At the r2SCAN level, a (112̄0)-oriented surface of Co₃NiCu₂ [P6̄m2] (7.4 Å film) shows a N(E) within ~0.2 eV of EF of 0.746 states/eV per atom, a DOS spin polarization near EF of -59.65 % and a maximum atom-resolved spin moment of 2.101 μB.
At the HSE12s level, a (110)-oriented surface of Co₂Pt₃ [I4/mmm] (3.8 Å film) shows a work function φ of 5.11 eV.
According to AM05, the neutral Cu interstitial in NiMoF₆ [R3̄] (32-atom cell) has a total spin magnetic moment of the cell of 1.001 μB and a maximum atom-resolved spin moment of 1.791 μB.
At the HSEsol level, a (100)-oriented surface of Mg₃Ag₃Zn₂ [Immm] (8.3 Å film) shows a work function φ of 3.72 eV.